DFT results

Mg5Zn4 in I4/mmm, Ga substituting for Zn, 1 in 12; DFT-r2SCAN; density of states within about 0.4 eV of the Fermi energy 0.316 states/eV per atom
ZrCoC in P$\bar{6}$2m, neutral missing C atom (V$_\text{C}$) (9-fold site), 27-atom cell; DFT-r2SCAN; density of states within about 0.4 eV of the Fermi energy 0.408 states/eV per atom; spin polarization near the Fermi level -8.92 %; net μ$_{spin}$ per cell 6.739 μB; maximum atom-resolved spin moment 1.298 μB
V$_{3}$RuTe$_{6}$ in R$\bar{3}$; DFT-HSE06 (remark: not the ground state); net spin moment 0.6 Bohr magnetons per atom
ScGeTe(100) slab in P4/nmm, 5.7 Å film; PET-OMat-S (machine-learned potential); surface energy γ 0.9 J/m2